| compound | symmetry | system | method | result |
|---|---|---|---|---|
| CuPdCo8Ni | Cm | - | HSE03 | DOS within ~0.4 eV of EF 0.356 states/eV per atom; spin polarization near EF -38.29 %; maximum local spin moment 2.182 Bohr magnetons |
| monoclinic HfTi4NbN6 | Pm, monoclinic | B_i^{×}, 24-site supercell | rev-vdW-DF2 | DOS within ~0.4 eV of EF 0.403 states/eV per atom |
| Sc3VRu4 | P4/mmm | Ta substituting for Sc (14-fold site), 1 in 12 | HSE12s | DOS within ~0.4 eV of EF 0.303 states/eV per atom |
| CaRh3Ga2 | P6/mmm | neutral H interstitial, 36-atom cell | DFT-LDA | DOS within ~0.4 eV of EF 0.567 states/eV per atom |